Calculated properties

When the (110) surface of FeAl (space group Pm-3m) (10.2 Å film) is calculated with LDA, the DOS near E_F (about ±0.2 eV) is 1.054 states/eV per atom, the spin polarization near E_F is -55.48 % and the largest on-site spin moment is 1.821 Bohr magnetons.
We ran r2SCAN on the RuNi(110) surface (space group P4/mmm, tetragonal) (film 5.4 angstroms in thickness) and found that its DOS near E_F (about ±0.2 eV) is 1.498 states/eV per atom.
When a 2D sheet of cobalt(II) selenide (CoSe) (space group P4/nmm, tetragonal) (4 ML) is calculated with LDA (remark: doubtful: the average over energy may be far from the value at the Fermi level itself, and can even change the other way), the DOS near E_F (about ±0.2 eV) is 1.135 states/eV per atom.
We ran PBE on the Ga2In3(100) surface (space group I4/mmm, tetragonal) (film 6.9 angstroms in thickness) (remark: doubtful) and found that its DOS near E_F (about ±0.2 eV) is 0.360 states/eV per atom.
When the Cu3Ni2(10-11) surface (space group R-3m, rhombohedral) (film 6.4 angstroms in thickness) is calculated with PBE, the DOS near E_F (about ±0.2 eV) is 1.000 states/eV per atom.
When the OsMo(11-20) surface (space group P-6m2, hexagonal) (film 8.3 angstroms in thickness) is calculated with PBEsol, the DOS near E_F (about ±0.2 eV) is 0.835 states/eV per atom.
We ran PBEsol on the (110) face of nickel disilicide (NiSi2) (space group Fm-3m, cubic) (film 5.7 angstroms in thickness) and found that its DOS near E_F (about ±0.2 eV) is 0.497 states/eV per atom.
We ran PBEsol on the Nb2TaN3(010) surface (space group Amm2, orthorhombic) (film 8.8 angstroms in thickness) and found that its DOS near E_F (about ±0.2 eV) is 0.514 states/eV per atom.
When the β-cobalt(001) surface (film 8.7 angstroms in thickness) is calculated with revPBE, the DOS near E_F (about ±0.2 eV) is 1.095 states/eV per atom, the spin polarization near E_F is -74.44 % and the largest on-site spin moment is 1.895 Bohr magnetons.
When the MoW2Ge3Si3(010) surface (space group Cm, monoclinic) (film 4.6 angstroms in thickness) is calculated with PBE, the DOS near E_F (about ±0.2 eV) is 0.611 states/eV per atom.
We ran r2SCAN on the 1H-AlCaSi(11-20) surface (film 16.8 angstroms in thickness) and found that its DOS near E_F (about ±0.2 eV) is 0.343 states/eV per atom.
When the ZrHfC2(10-10) surface (space group R-3m, rhombohedral) (film 4.7 angstroms in thickness) is calculated with PBEsol, the DOS near E_F (about ±0.2 eV) is 0.865 states/eV per atom.